DFT results

interstitial O in amorphous In-Ga-Zn oxide (In:Ga:Zn = 3:1:1), at a site where it rests at charge 0 as a peroxide ion, with O bonded to In at 2.23 Å, In at 2.26 Å, and O bonded to In at 2.08 Å, Ga at 2.14 Å | HSE06 (remark: a learned potential made the glass; not checked against measurements, and a related check on crystals missed; a single hole may be bound too weakly; one site in one model; includes a lasting rearrangement of the glass) | effective correlation energy U: -1.18 eV
amorphous InGaZnO4 of low density (4.75 g/cm³), Zn atom (neighbours O at 1.93, 2.01 and 2.08 Å; H at 1.58 Å; nearest metal Zn at 3.07 Å; 1.58 Å from the defect) at two interstitial H from a split H2 (charge 0; as one H on metal and a hydroxyl; the metals nearest to either H are Zn at 1.6 Å, Ga at 2.5 Å, Zn at 2.5 Å, Ga at 3.2 Å and In at 3.7 Å) | LAK ΔSCF on r2SCAN geometries (remark: not checked against measurements; a learned potential made the glass) | Zn 2p binding energy relative to the average for zinc in the defect-free film: -0.49 eV
amorphous In-Ga-Zn-O (In:Ga:Zn = 1:2:1), O atom (bonded to 3 In and 1 Ga; 2.59 Å from the defect) at an O vacancy with one H 3.9 Å away (charge -1; as H on metal; the missing O was bonded to 1 In, 2 Ga and 1 Zn; the metals nearest to the vacant site are Ga at 1.8 Å, In at 2.0 Å, In at 2.2 Å, Zn at 2.5 Å and In at 3.2 Å) | r²SCAN (remark: not checked against measurements; a learned potential made the glass; the structure isn't a minimum in HSE06; metals trap two of the electrons, and in HSE06 such forms are almost never as stable as charge +1; without the cell's charged background, about 0.2 eV higher per unit of positive charge; with the core hole its sign may differ) | ΔEB(O 1s, initial state) with respect to the pristine-film O average: 0.77 eV | O 1s binding energy shift in the initial-state approximation, relative to the same atom without the defect: 0.01 eV
gas-phase reaction Sn(CH3)4 + CH3SH → Sn(CH3S)(CH3)3 + CH4 | ωB97M-V//ωB97X-D3(BJ) | Eckart tunnelling factor κ at 100 °C for the highest TS: 5 | Eckart tunnelling factor κ at 200 °C for the highest TS: 2.4 | Eckart tunnelling factor κ at 300 °C for the highest TS: 1.8 | Eckart tunnelling factor κ at 400 °C for the highest TS: 1.5
bare Mo(110), band of the rock of CH2 bonded to C and Zn (one mode per cell) at the reacting site after the step ZnEt2 → ZnEt* + Et*, 1.1 nm² cell | PBEsol (remark: not checked against measurements; the product may have lower forms) | IR intensity per cell from the dynamic dipole normal to the surface: 1.0 km/mol
H-terminated Si(100)-(2×1), one H per dimer atom, etch step (*Si)2(*SiH)SiF + HF(g) + H2O(g) → (*Si)2SiF2 + *SiH2 + H2O(g) (HF breaking the Si-Si dimer bond, with H2O as the proton's relay), cell area 1.18 nm² | ωB97M-V//r2SCAN+rVV10 (remark: not checked against measurements) | ΔEco-ads of the two molecules prior to reaction (negative means binding): -0.86 eV
Mg_Ru substitutional defect in amorphous Ru70Ta30, site-averaged | PBEsol on r2SCAN geometries (remark: not checked against measurements; a learned potential made the glass) | substitutional formation energy referenced to bulk Mg and bulk Ru: 0.78 eV
reaction Ru(cymene)(tmm)* → Ru(CH2C(CH)CH2)(cymene)* + H* on Ru(0001) precovered with 7.5 NH per nm², 1.59 nm² cell, cymene: p-cymene, tmm: trimethylenemethane | rev-vdW-DF2 (remark: this method missed its lab check on clean surfaces' barriers; the layer has a lower arrangement that the search missed; the clean surface's value is doubtful; it binds differently on the clean surface) | change in transition-state energy from the clean surface, with both energies relative to the gas: 1.15 eV